Computed values

Task: estimate the rev-vdW-DF2//r2SCAN+rVV10 result for the reaction O-H* + O-Sb(NMe2)2* → (O)2Sb(NMe2)* + HNMe2 (later ligand exchange; following O-H* + Sb(NMe2)3 → O-Sb(NMe2)2* + HNMe2; the grafted Sb is bonded to one O of the surface) on amorphous SiO2 with 4.1 OH per nm² (1.45 nm² cell) (remark: not checked against measurements; one patch of a glass that a learned potential made).
Answer: reaction energy including product desorption, at the best site found 0.45 eV

Q: What does optB88-vdW//rev-vdW-DF2 give for N2O(ads) → NO(ads) + N(ads) on Mo(110) at a Cl precoverage of 8.9 nm⁻² (simulation cell of 1.12 nm² in the surface plane) (remark: the same calculation in rev-vdW-DF2 missed its lab check on clean surfaces' barriers; the layer rearranges into a higher form than its reference, and a lower one may exist; an adsorbed state may be short-lived)?
A: The Ea from the adsorbed reactant is 0.39 eV.

Task: estimate the r2SCAN result for one added water molecule, intact or split into two hydroxyls, in amorphous In-Ga oxide (In:Ga = 1:5) (at a site beside a void where it rests at charge 0 as two hydroxyls, with O bonded to Ga at 1.94 Å, In at 2.18 Å, In at 2.62 Å, and O bonded to Ga at 2.06 Å, In at 2.15 Å) (remark: a learned potential made the glass; not checked against measurements, and a related check on crystals missed; one site in one model; includes a lasting rearrangement of the glass).
Answer: energy of the dissociated state (two OH groups) relative to the molecular state -0.28 eV

Task: estimate the r2SCAN+rVV10 result for one CH4 molecule in amorphous TiSi2O6 (at one cell's lowest site, centred 3.2 Å from the nearest atom of the undisturbed glass, closest contact H to O 2.72 Å, at rest) (remark: a learned potential made the glass).
Answer: total Bader charge of the molecule 0.00 e, largest bond distance within the molecule 1.095 Å, Δr_max of the host atoms 0.08 Å and distortion energy of the glass matrix 0.01 eV

Q: What does HSE06 on r2SCAN geometries give for a Ga atom (bonded to 4 O; 3.36 Å from the defect) at interstitial H (charge +1; as a hydroxyl; nearest metals Zn at 2.5 Å, In at 2.7 Å, In at 2.8 Å, In at 2.8 Å and In at 3.4 Å) in amorphous In-Ga-Zn oxide (In:Ga:Zn = 10:1:1) (remark: such values missed their lab check; a learned potential made the glass)?
A: The nuclear quadrupole coupling constant C_Q of ⁷¹Ga is 19.7 MHz.

Q: What does LDA give for zinc blende Al0.75Sc0.25N with Mg on 4.17% of the cation sites and Zr on 4.17% of the cation sites (stress-free, one quasi-random Al32Sc12Zr2Mg2N48 cell) (remark: not checked against measurements)?
A: The a-axis lattice constant is 4.495 Å.

Q: What does optB88-vdW//rev-vdW-DF2 give for the reaction TaCp(CO)4* → Ta(cyclo[CCHCHCHCH])(CO)4* + H* on N-terminated ε-TaN(10-11) (remark: the same calculation in rev-vdW-DF2 missed its lab check; a lower path, on which other bonds change too, may exist)?
A: The Ea from the adsorbed reactant is 0.71 eV and the saddle-point energy with respect to the gaseous reactant is -3.19 eV.

Q: What does HSE06 give for an interstitial hydrogen atom neighboring a barium-for-hafnium substitution in monoclinic HfO2 (most favourable atomic arrangement for each defect charge) (remark: not checked against measurements)?
A: The minimum eigenvalue of the elastic dipole tensor P(q = -3), electron chemical potential at the VBM (positive for a defect that expands the host) is 22.4 eV, the elastic dipole P_mid (intermediate eigenvalue, positive for outward expansion of the crystal), charge -3, EF = VBM is 26.3 eV and the most positive principal value of the elastic dipole tensor for charge state -3, Fermi level pinned at the VBM (positive for an expansive defect) is 37.4 eV.

Q: What does PBEsol give for the band of the antisymmetric Ga-N stretch of NH bonded to three Ga (2 modes per cell) at the reacting site after the step H2O(g) → OH* + H* (at two bonded surface atoms (bare Ga and bare N)) on clean GaN(10-10) (1.3 nm² cell) (remark: the product may have lower forms)?
A: The average length of the stretching bonds is 1.946 Å.

Task: estimate the RPBE ΔSCF on r2SCAN+rVV10 geometries result for a C atom (in C7H9; bonded to 2 H and 2 C) of the adsorbed product of the step Ru(EtCp)2 → Ru(EtCp)* + EtCp* on Ir(111), with a quarter layer of O in fcc hollows (2×2) (coverage 0.98 per nm²) (remark: its lab check passed, but had no case like this; the product may have lower forms).
Answer: C 1s core-level binding energy (CLBE, Fermi-level reference, aligned to one measured peak) 284.65 eV

Task: estimate the ωB97X-D3(BJ) result for the transition state of the gas-phase ligand exchange Ni(Me-amd)2 + BH3 → NiH(Me-amd) + BH2N(C(CH3)(NCH3))(CH3) (singlet path, step 1 of 2; Me-amd: N,N'-dimethylacetamidinate) (remark: spin-contaminated).
Answer: magnitude of the imaginary wavenumber 103 cm-1, Ni–B bond length (additional bond between the reactants) 2.41 Å, order of the additional nickel-boron bond between the two reacting species from Mayer analysis 0.18, Hirshfeld group charge Q of the atoms originating from the first reactant 0.34 e and absolute net spin density on the first-reactant fragment 0.04

Task: estimate the harmonic transition-state theory on RPBE//rev-vdW-DF2 result for the elementary step CH2NH* → CH2* + NH* over Al/Cu-terminated CuAl2(101) (θ phase).
Answer: log10 k_fwd (s⁻¹) at 200 °C -0.1, log10 k_fwd (s⁻¹) at 300 °C 2.3, log10 k_fwd (s⁻¹) at 400 °C 4.0, log10 of the backward rate constant in site⁻¹ s⁻¹ at 300 °C and unit coverages -1.7 and log₁₀ of the surface reaction probability per collision from the gas phase at 300 °C -7.7

Task: estimate the LAK on r2SCAN geometries result for the P63mc phase of GaN incorporating 2.7×10²¹ Y atoms per cm³ in place of 6.25% of its Ga atoms (regularly spaced neutral dopants, constrained to the pristine r2SCAN cell, no SO coupling) (remark: not checked against measurements).
Answer: conduction-band velocity normalised to the undoped value, after correction for supercell folding, at the energy to which one electron per dopant would fill the band 0.97, retained spectral weight (unfolded conduction band, at the level for 1 electron/dopant) 89 %, Y-projected weight of the conduction band at the EF expected for one electron per dopant 3.5 % and pre-doping CB weight on the replaced atom at EF for 1 e⁻ per dopant 2.3 %

Task: estimate the r2SCAN+rVV10 result for the clean (110) surface of rutile-phase SnO2 following HF adsorption to a coverage of 2.3 molecules/nm² (lateral cell area of 1.29 nm²) (remark: sensitive to the slab's thickness).
Answer: back bonds broken per computational cell 0

Task: estimate the rev-vdW-DF2 result for the band of the Si-C stretch of CH3 bonded to Si (one mode per cell) at the reacting site after the step SiH3CH3(g) → SiH2CH3* + H* (at the two atoms of one dimer (bare Si and bare Si)) on (2×1) reconstruction of clean Si(001) (lateral cell size 2.4 nm²) (remark: the product may have lower forms).
Answer: harmonic wavenumber 688 cm-1

Task: estimate the r2SCAN with semicore states result for an O atom (bonded to 2 Ga and 1 Zn at 1.80 to 2.01 Å) in non-crystalline Ga-Zn oxide of metal composition Ga:Zn = 2:1 (pristine structure from quench run 3) (remark: such values missed their lab check; a learned potential made the glass).
Answer: ¹⁷O C_Q 4.60 MHz